Computed values

According to ωB97M(2) with measured sublimation enthalpies and rev-vdW-DF2's formation energy of the solid, the reaction Co(CO)3(NO)(g) + 4 SiH2I2(g) → CoSi2(s) + 2 SiI4(g) + 3 CO(g) + 4 H2(g) + NO(g) (remark: the same calculation in ωB97M-V missed its lab check) has a reaction enthalpy at 298 K of 2.54 eV.